First-principles data

rev-vdW-DF2 run on hydroxylated α-Al2O3(0001) slab with 15.3 bridging OH per nm² of surface, ordered monolayer of the silanetriol C6H8O3Si (O-H* + R-Si(OH)3 → O-Si(OH)2R* + H2O, R = phenyl), 2-molecule cell, 3.41 molecules/nm² (remark: the silanes aren't cross-linked) finished: number of adsorbate–surface bonds averaged over the molecules = 1 per molecule, average distance from the adsorbate's Si to the surface O atoms it is bonded to = 1.65 Å
rev-vdW-DF2 run on unfunctionalized TiN(100), ordered monolayer of the phosphonic acid C6H7O3P (R-PO(OH)2 → RPO3H* + ½ H2, R = phenyl), 1-molecule cell, 3.74 molecules/nm² finished: number of adsorbate–surface bonds averaged over the molecules = 2 per molecule, average distance from the adsorbate's O to the surface Ti atoms it is bonded to = 2.08 Å
rev-vdW-DF2 run on bare (100)-oriented copper surface, ordered monolayer of the thiol C12H10S (R-SH → RS* + ½ H2, R = biphenyl-4-yl), 2-molecule cell, 3.94 molecules/nm² (remark: without the metal adatoms that real thiolates bind) finished: number of adsorbate–surface bonds averaged over the molecules = 4 per molecule, average distance from the adsorbate's S to the surface Cu atoms it is bonded to = 2.36 Å
rev-vdW-DF2 run on unfunctionalized Cu2O(111), ordered monolayer of the thiol C6HF5S (R-SH → RS* + H*, R = pentafluorophenyl, H* on a surface anion), 2-molecule cell, 2.15 molecules/nm² (remark: a non-stoichiometric surface may be more stable; includes a rearrangement of the surface) finished: number of adsorbate–surface bonds averaged over the molecules = 2.5 per molecule, average distance from the adsorbate's S to the surface Cu atoms it is bonded to = 2.39 Å